First-principles data

compound  symmetry  case  functional  remark  result
the aqueous cleavage of the Hf-O bond of Hf(OH)F2-OHf(OH)3 (a cluster model of HfO2) by HF2⁻  -  3 further explicit waters, etchant at 1 mol/L, a path on which the metal first binds the new group  LC-ωPBE-D3(BJ)/SMD//B3LYP-D4  this method missed its lab check; includes the metal's uptake of water; the metal may hold too few waters; forms with a further bridge, which can be much lower, were left out  Gibbs energy change ΔG for forming the prereaction complex from the separated reactants at 25 °C -86.9 kJ/mol; Gibbs free energy of the first transition state (Hf-F bond formation and H transfer) relative to the separated reactants at 25 °C -79.1 kJ/mol; ΔG(INT1) at 25 °C relative to separated reactants (scissile bond intact, incoming non-water ligand coordinated to the metal) -161.4 kJ/mol; G$_{rel}$ of the second TS (H transfer and Hf–F bond formation, 25 °C, zero at the isolated reactants) -121.8 kJ/mol; second-intermediate free energy referenced to the free reactants (bond not yet broken, entering group other than water bonded to the metal, 25 °C) -195.9 kJ/mol; free energy of the third transition state (Hf-O bond breaking) with respect to the isolated reactants at 25 °C -134.1 kJ/mol
the reaction Al(CH3CH(CH2)CH3)(Me-amd)* → Al(CH3CH(CH2)CH3)* + Me-amd* on Al-terminated Ni2Al3(10-11)  -  Me-amd: N,N'-dimethylacetamidinate  harmonic transition-state theory on optB88-vdW//rev-vdW-DF2  the same calculation in rev-vdW-DF2 missed its lab check on barriers; DFT didn't follow the whole path  log10 of the forward rate coefficient in s⁻¹ at 200 °C 4.3; log10 of the forward rate coefficient in s⁻¹ at 300 °C 6.0; log10 of the forward rate coefficient in s⁻¹ at 400 °C 7.2; lg(k$_{rev}$/s⁻¹) at 300 °C, site-normalised, unit coverages 5.3
O interstitial near SiO$_2$ on both polar faces of Al$_{0.25}$Ga$_{0.75}$N  -  5.1 Å into the Al0.25Ga0.75N from interface 2, the N face, (000-1), of Al0.25Ga0.75N against SiO2, bonded to 2 Al + 2 Ga at charge +2, bonded to 3 Al at charge -2  HISS  one site in one model; includes a wider rearrangement of the stack; the defect moves or rebonds away from this site; the same calculation in HSE06 missed its lab check  ε(+2/+1) − E$_{VBM}$, Al$_{0.25}$Ga$_{0.75}$N 1.46 eV; ε(+1/0) − E$_{VBM}$, Al$_{0.25}$Ga$_{0.75}$N 2.03 eV
BH$_2$* → BH* + H* on Rh(100)  -  -  rev-vdW-DF2  this method missed its lab check  forward activation barrier from the adsorbed reactant 0.13 eV
α-quartz SiO$_2$(0001) covered with geminal silanols at a density of 9.7 nm⁻²  -  band of the bend of OH bonded to Si (mixed with the symmetric Si-O stretch of OH bonded to Si; the lower in wavenumber of 2 such; one mode per cell) at the reacting site after the step O-H* + HfCl4 → O-HfCl3* + HCl, in-plane cell area of 1.4 nm²  rev-vdW-DF2  such values missed their lab check in r2SCAN+rVV10; the product may have lower forms; less sure, as it couples to atoms that were held  band position (harmonic approximation) 836 cm-1
amorphous Al2O3 between Pt(111) electrodes  -  O atom (bonded to 4 Al at 1.82 to 2.16 Å; 2.8 Å into the amorphous Al2O3 from the electrode's outer plane) in a stack  DFT (r2SCAN)  one small model of the interface  ground-state QTAIM charge of O -1.72 e; number of extra electrons on the core-ionised atom in bands within approximately 1 eV of the Fermi level -0.01
monoclinic HfO$_2$ of space group P21/c doped with Sc at a 6.25% cation-site fraction and H at a 3.12% anion-site fraction  -  fully relaxed, single Hf$_{30}$Sc$_2$O$_{62}$H$_2$ SQS  hybrid DFT (HSE06)  not checked against measurements  calculated E$_{gap}$ (counting any defect levels) 5.8 eV
a-InGaZnO (In:Ga:Zn = 1:3:6)  -  O atom (bonded to 2 Ga and 1 Zn; 3.41 Å from the defect) at an O vacancy (charge 0; the missing O was bonded to 1 Ga and 3 Zn; nearest metals Zn at 1.4 Å, Ga at 1.6 Å, Zn at 2.4 Å, Zn at 2.6 Å and Zn at 3.3 Å)  LAK on r2SCAN geometries  such values missed their lab check; a learned potential made the glass; includes a lasting rearrangement of the glass  C_Q(¹⁷O) 5.19 MHz
diamond cubic Si  Fd-3m  Pt on Si's site next to interstitial F, net spin 1 μB at charge 0 and 0 μB at charge -1, in a metastable form at charge 0  DD-r2SCAN  -  acceptor ionization energy (-/0) 0.51 eV; transition level ε(-/0) measured down from the CBM 0.64 eV
4H-SiC  P63mc  vanadium (V, which isn't a vacancy) on Si's site next to a vacancy of C, 4H polytype, charge +2, spin 1/2, on the hexagonal site of C and the quasi-cubic site of Si, about Cs symmetry, nucleus: Si with 4 C at 1.88 to 1.91 Å, 3.31 Å from the atom with the most spin  DD-PBE0 on HSE06 geometries  -  Voronoi atomic spin population ρ 0.009 electrons
O adatom on the Sc-terminated ScSi(010) surface  -  axes c < a < b, the most weakly bound atom of an adsorbed layer of 5.2 O atoms/nm² (3 per cell), with the others left on the surface, most stable site  rev-vdW-DF2  -  lowest of the three O normal-mode frequencies in a rigid host 187 cm-1; O vibrational frequency (second highest of three modes, frozen lattice) 489 cm-1; highest of the three vibrational frequencies of O (host atoms fixed) 506 cm-1
H-terminated Ge(110) except at the reaction site  -  reaction SiH2Br2(g) → SiH2Br* + Br* (dissociative adsorption) at two bonded surface atoms (bare Ge and bare Ge), A = 1.36 nm² per surface cell  r2SCAN+rVV10  -  length of the newly formed Si-Ge bond in the product 2.40 angstrom; length of the newly formed Br-Ge bond in the product 2.36 angstrom
a-InGaZnO$_4$ (low density, 5.24 g/cc)  -  O atom (neighbours Ga at 1.80 Å (which has 4 O), Zn at 1.92 Å (4 O), Zn at 1.92 Å (4 O)), melt-quench model no. 8, without defects, 1 eV smearing, energy calibration from the experimental ZnO peak position  LAK with a full core hole on r2SCAN geometries  such values missed their lab check; a learned potential made the glass  rising-edge energy at 0.25 Mb in the O K-edge absorption spectrum 532.06 eV; intensity-weighted mean energy of the O K-edge absorption (528–548 eV) 538.77 eV; O K-edge NEXAFS peak position (1st of 4) 533.7 eV; hν at the 2nd of 4 O K-edge absorption maxima 535.8 eV; energy position of peak 3 of 4 in the O K-edge absorption spectrum 539.2 eV; photon energy of the 4th of 4 absorption maxima at the oxygen K edge 542.3 eV
TS1 (Ge(OGeH$_3$)$_2$(OH)-OGeH$_3$ + HF, Ge–O cleavage, GeO$_2$ cluster model, aq.)  -  3 further explicit waters, etchant at 1 mol/L, associative path; at this point: Ge-F forms  B3LYP-D4/C-PCM  -  Ge(central)–O(leaving) bond length 1.778 angstrom; unsigned wavenumber of the imaginary mode 122 cm-1; forming Ge–F bond distance 2.461 angstrom; forming bond–leaving group bond angle 82 degrees
substitutionally Sn-doped MgZnO$_2$ (Pmc21), Sn_Mg on 3.12% of the Mg sites, 6.6×10²⁰ cm⁻³  -  ordered alloy supercell, periodic charge-neutral doping, pristine r2SCAN lattice constants, SOC not included  DFT (r2SCAN)  not checked against measurements  conduction electron group velocity as a fraction of the undoped band's at the filling level for one electron per dopant atom, corrected for folding by the dopant superlattice 0.91; conduction-band spectral weight after unfolding, at the energy one electron per impurity atom would reach 84 %; Sn-derived fraction of the conduction band (CB) at the nominal Fermi level for one electron per impurity 3.3 %; fraction of the conduction band on the replaced host atom prior to doping, at the filling level for one electron per dopant 0.3 %
a-InGaZnO (In:Ga:Zn = 1:1:4)  -  H atom (neighbours Zn at 1.64 Å (which has 3 O), Zn at 1.67 Å (4 O); nearest O at 2.63 and 2.77 Å) at interstitial H (charge -1; as H on metal; nearest metals Zn at 1.6 Å, Zn at 1.7 Å, Ga at 3.0 Å, Ga at 3.1 Å and Zn at 3.6 Å)  DFT (r2SCAN)  such values missed their lab check, which had only other elements; a learned potential made the glass; usually not the lowest form at this charge  C_Q(²H) 0.071 MHz; asymmetry parameter of the nuclear quadrupole interaction 0.35
Ni_6/β-Si$_3$N$_4$(10$\bar{1}$0), NH$_2$ density 4.5 nm⁻², NH density 4.5 nm⁻²  -  lowest-energy non-flat-lying structure  r2SCAN+rVV10  an atom lies within the surface  r$_{min}$(Ni-Ni) within the cluster 2.22 angstrom; shortest adsorbate–N(surface) distance 1.96 angstrom; q$_B$(cluster) -0.13 e; cluster net spin magnetic moment from Hirshfeld analysis 5.8 Bohr magnetons; cluster adhesion energy referenced to the unrelaxed gas-phase cluster in its supported shape (positive means bound) 4.04 eV
initially bare Al(111), then modified (added F: 7.3 per nm²)  -  recoil ejection of AlF from the surface, kick along the outward normal to the group AlF as a whole with ligands that it shared with its neighbours, which has 7 Al-Al and 1 F-Al bonds to the surface and whose Al lies 4.69 Å below the highest atom, 0.83 nm² cell at 0 K, one trajectory after a recoil of 5.364 eV  r2SCAN molecular dynamics  -  max. displacement in the slab as the AlF group gets clear 0.75 angstrom
HfO$_2$/GaAs(110) interface with a nearby oxygen vacancy  -  4.2 Å deep in a-HfO$_2$ from interface 1 (top (110) surface of GaAs), 4-fold Hf-coordinated site  HISS  one site in one model; one charge is only metastable; the glass itself may hold the carrier; includes a wider rearrangement of the stack; the same calculation in HSE06 missed its lab check  ε(-1/-2) − E$_{VBM}$, GaAs 2.09 eV
α-Al2O3  R-3c  Li on Al's site, net spin 2 μB at charge +2 and 1 μB at charge +1  HISS  this method missed its lab check  transition level ε(+/2+) measured from the VBM 0.75 eV; transition level ε(+/2+) measured down from the CBM 8.69 eV
beta-Ga2O3  C2/m  Ag on Ga's site, charge 0, spin 1, on the Ga site with 6 O at a mean 2.00 Å, about Cs symmetry, nucleus: Ga with 6 O at 1.93 to 2.09 Å, 3.13 Å from the atom with the most spin, mean of 2 alike  DD-PBE0 on HSE06 geometries  -  ⁶⁹Ga nuclear quadrupole coupling eQV_zz/h 12.5 MHz; Voronoi atomic spin population ρ -0.003 electrons
hydrogen interfacial diffusion at the coincidence-lattice interface of Rh(111) against Si$_3$N$_4$(0001) in its β phase  -  25:3 heterointerface supercell, azimuthal angle 30°, misfit strain of 2% and 2% accommodated in Si$_3$N$_4$  RPBE  the same calculation in r2SCAN missed its lab check; an idealized interface  hydrogen interstitial migration energy in the [$\bar{1}$01] direction 0.77 eV; hydrogen interstitial migration energy in the [1$\bar{2}$1] direction 0.77 eV
bare Ru(0001)  -  band of the scissor of CH2 bonded to N and Ru (mixed with the umbrella of CH3 bonded to N; one mode per cell) at the reacting site after the step NMe2* → MeN=CH2* + H* (earlier: NMe2 is adsorbed alone), 1.0 nm² cell  DFT (PBEsol)  not checked against measurements; the product may have lower forms  I$_{IR}$ per cell (E ⊥ surface) 3.2 km/mol
added Ni atom in a-AlN  -  q = +2, E$_F$ = E$_g$/2 above the VBM, average of the lowest-energy sites of all cells  r2SCAN+rVV10 on r2SCAN geometries  not checked against measurements; a learned potential made the glass  incorporation energy with respect to bulk Ni 2.28 eV; incorporation energy relative to an isolated Ni atom -2.56 eV
individual Cr atom on an uncovered GaN(10$\bar{1}$0) substrate  -  -  DFT (PBEsol)  the same calculation in r2SCAN+rVV10 missed its lab check on metal adatoms; the adatom is metastable, as it's lower once it enters or rearranges the surface  atomic adsorption energy with respect to the isolated atom (negative means binding) -2.296 eV
CaF$_2$(111) surface  -  reaction Ca* + PMe3(g) → Ca(PMe3)* at a top Ca atom (originally bonded to 7 F), surface area of 1.52 nm² per cell  HSE06-D3(BJ)//r2SCAN+rVV10  not checked against measurements  ligand uptake energy (negative = exothermic) -0.77 eV
IrO2  P42/mnm  Fe on O's site, rich limits set by the pure elements or spontaneous vacancies, ignoring other compounds  PBEsol on r2SCAN geometries  not checked against measurements  dissolution energy of Fe from bulk Fe (Ir-rich) 3.38 eV; dissolution energy of Fe from bulk Fe (O-rich) 4.71 eV
δ-ZnCl2(100)  -  reaction Zn(py)2* + 2 Cl* → Zn vacancy + ZnCl2(py)2(g) (py = pyridine) at a top Zn atom (originally bonded to 4 Cl), 1.82 nm² cell  ωB97M-V//r2SCAN+rVV10  not checked against measurements  desorption energy of the volatile etch product 2.32 eV
bare ZrN(100)  -  etch step *Zr + *NH2 + HCl(g) → *Zr-Cl + NH3(g) (HCl turning NH2 into NH3; once the site has reacted with 2 HCl), 1.36 nm² cell  r2SCAN+rVV10  not checked against measurements; a barrierless path may exist; a higher saddle may lie on the way; the saddle covers only a later part of the step; the saddle covers only part of the step  reverse activation energy from the adsorbed products 1.95 eV
fragmentation of SiH$_3$N(C(CH$_3$)(NCH(CH$_3$)$_2$))(CH(CH$_3$)$_2$) adsorbed on Cu(111) into the surface species SiH$_3$ and N,N'-diisopropylacetamidinate  -  iPr-amd: N,N'-diisopropylacetamidinate  rev-vdW-DF2  this method missed its lab check; a lower, chelated state may have been missed  forward activation barrier from the adsorbed reactant 0.49 eV
wurtzite beryllium oxide  P6$_3$mc, No. 186  Rh replacing Be  DD-RSH-CAM  less sure for a partly filled d or f shell; the carriers may be the host's own; a charge may not be stable; the host's gap may be too wide  transition level ε(2+/3+) measured from the VBM 1.13 eV; transition level ε(2+/3+) measured down from the CBM 10.53 eV
Sc-doped polar orthorhombic HfO$_2$ (Pca2₁) with Sc on 12.5% of cation sites and charge-compensating vacancies on 3.12% of O sites  -  (111)-oriented film at +2% biaxial strain, single Hf$_{28}$Sc$_4$O$_{62}$ special quasirandom structure, lowest unconstrained polarization-switching path found for 32 formula units  r2SCAN+rVV10  -  volume per cation site (TS) 33.74 Å^3; calculated E$_{gap}$ (at the transition state) 4.2 eV